When Al at the Si site near the SiO2-on-Al0.25Ga0.75N polar-face interfaces (3.8 Å into the amorphous SiO2 from interface 2, the N face, (000-1), of Al0.25Ga0.75N against SiO2, at a site bonded to 4 O) is calculated with HISS (remark: one site in one model; shallow levels aren't counted), the stable charge with the Fermi level at the VBM of Al0.25Ga0.75N is 0.00 e and the stable charge with the Fermi level at the CBM of Al0.25Ga0.75N is -1 e.
When interstitial H near the interface of Al2O3 on Al0.25Ga0.75N(0001) (5.1 Å into the amorphous Al2O3 from interface 1, the Ga face, (0001), of Al0.25Ga0.75N against Al2O3, bonded to 1 O at charge +1, bonded to 2 Al at charge -1) is calculated with DFT-r2SCAN (remark: one site in one model; shallow levels aren't counted; its depth differs with its charge), the stable charge with the Fermi level at the VBM of Al0.25Ga0.75N is 1 e and the stable charge with the Fermi level at the CBM of Al0.25Ga0.75N is -1 e.